1. Sm3ReO7 in Amm2: r2SCAN meta-GGA mean Bader basin volume (Sm) 15.3 Å³, mean Bader basin volume (Re) 10.4 Å³, mean Bader basin volume (O) 13.5 Å³
2. titanium indium sulfide (Ti2InS) in R3m: r2SCAN meta-GGA mean Bader basin volume (Ti) 11.9 Å³, mean Bader basin volume (In) 27.3 Å³, mean Bader basin volume (S) 19.5 Å³
3. SrAg2SiF8 in P2/m: r2SCAN meta-GGA mean Bader basin volume (Ag) 20.8 Å³, mean Bader basin volume (Sr) 17.5 Å³, mean Bader basin volume (Si) 2.3 Å³, mean Bader basin volume (F) 13.4 Å³
4. Cu3Au7 in C2/m: r2SCAN meta-GGA mean Bader basin volume (Cu) 11.3 Å³, mean Bader basin volume (Au) 17.8 Å³
5. Ti-Ru-Pt-Zn compound TiRuPtZn in F-43m: r2SCAN meta-GGA mean Bader basin volume (Ti) 8.8 Å³, mean Bader basin volume (Ru) 17.2 Å³, mean Bader basin volume (Pt) 20.0 Å³, mean Bader basin volume (Zn) 10.6 Å³
6. rubidium beryllium antimonide (Rb4BeSb2) in R-3m: r2SCAN+rVV10 mean Bader basin volume (Rb) 34.3 Å³, mean Bader basin volume (Be) 6.5 Å³, mean Bader basin volume (Sb) 74.6 Å³
7. Sr6Rh2Sn in Immm: r2SCAN meta-GGA mean Bader basin volume (Sr) 25.0 Å³, mean Bader basin volume (Rh) 38.9 Å³, mean Bader basin volume (Sn) 63.7 Å³
8. Ta-Al compound TaAl3 in I4/mmm: r2SCAN meta-GGA mean Bader basin volume (Ta) 23.9 Å³, mean Bader basin volume (Al) 12.9 Å³
9. Nb3W2Mo2 in P-1: r2SCAN meta-GGA mean Bader basin volume (Nb) 15.3 Å³, mean Bader basin volume (W) 18.2 Å³, mean Bader basin volume (Mo) 16.9 Å³
10. calcium nickel phosphide (CaNi6P4) in P-6m2: r2SCAN meta-GGA mean Bader basin volume (Ca) 11.2 Å³, mean Bader basin volume (Ni) 10.6 Å³, mean Bader basin volume (P) 14.8 Å³
11. scandium rhodium silicide (Sc2RhSi3) in Cm: r2SCAN meta-GGA mean Bader basin volume (Sc) 10.9 Å³, mean Bader basin volume (Rh) 21.3 Å³, mean Bader basin volume (Si) 17.8 Å³
12. Co2LiO6Te in P1: r2SCAN+U mean Bader basin volume (Li) 3.1 Å³, mean Bader basin volume (Co) 8.6 Å³, mean Bader basin volume (Te) 8.6 Å³, mean Bader basin volume (O) 12.7 Å³
13. ZnCoAs2O7 in P21/c: r2SCAN+U mean Bader basin volume (Zn) 9.3 Å³, mean Bader basin volume (Co) 10.6 Å³, mean Bader basin volume (As) 7.4 Å³, mean Bader basin volume (O) 14.2 Å³
14. Sc3HfSi8 in Pmm2: r2SCAN meta-GGA mean Bader basin volume (Sc) 10.6 Å³, mean Bader basin volume (Hf) 13.6 Å³, mean Bader basin volume (Si) 19.3 Å³
15. C4H10N2S in P21/c: r2SCAN+rVV10 mean Bader basin volume (C) 8.4 Å³, mean Bader basin volume (H) 6.0 Å³, mean Bader basin volume (N) 12.4 Å³, mean Bader basin volume (S) 29.0 Å³
16. AgCl2F2K2 in Cmce: r2SCAN meta-GGA mean Bader basin volume (K) 20.2 Å³, mean Bader basin volume (Ag) 15.1 Å³, mean Bader basin volume (Cl) 34.4 Å³, mean Bader basin volume (F) 14.7 Å³
17. chromium titanium chloride (CrTiCl6) in C2/c: r2SCAN+U+rVV10 mean Bader basin volume (Cr) 9.1 Å³, mean Bader basin volume (Ti) 9.4 Å³, mean Bader basin volume (Cl) 28.0 Å³
18. Ra2PuS6 in P42/nmc: r2SCAN+rVV10 mean Bader basin volume (Ra) 29.5 Å³, mean Bader basin volume (Pu) 18.2 Å³, mean Bader basin volume (S) 27.5 Å³
19. Na2HfSnTe4 in P2/m: r2SCAN+rVV10 mean Bader basin volume (Na) 10.2 Å³, mean Bader basin volume (Hf) 15.7 Å³, mean Bader basin volume (Sn) 23.9 Å³, mean Bader basin volume (Te) 45.0 Å³
20. BaCa2(CO3)2F2 in Cmcm: r2SCAN meta-GGA mean Bader basin volume (Ba) 24.4 Å³, mean Bader basin volume (Ca) 11.4 Å³, mean Bader basin volume (C) 2.8 Å³, mean Bader basin volume (O) 14.6 Å³, mean Bader basin volume (F) 15.6 Å³
21. RbTl2AuO2 in Pnnm: r2SCAN+rVV10 mean Bader basin volume (Rb) 24.8 Å³, mean Bader basin volume (Tl) 30.7 Å³, mean Bader basin volume (Au) 29.2 Å³, mean Bader basin volume (O) 13.4 Å³
22. silver manganese indium selenide (AgMn2InSe4) in I-42m: r2SCAN+rVV10 mean Bader basin volume (Ag) 23.4 Å³, mean Bader basin volume (Mn) 15.3 Å³, mean Bader basin volume (In) 20.7 Å³, mean Bader basin volume (Se) 33.2 Å³
23. copper tin sulfide (Cu5Sn2S7) in Cc: r2SCAN meta-GGA mean Bader basin volume (Cu) 13.6 Å³, mean Bader basin volume (Sn) 18.6 Å³, mean Bader basin volume (S) 24.0 Å³
24. Rb5CmO4 in Pmmn: r2SCAN+rVV10 mean Bader basin volume (Rb) 27.5 Å³, mean Bader basin volume (Cm) 23.9 Å³, mean Bader basin volume (O) 20.7 Å³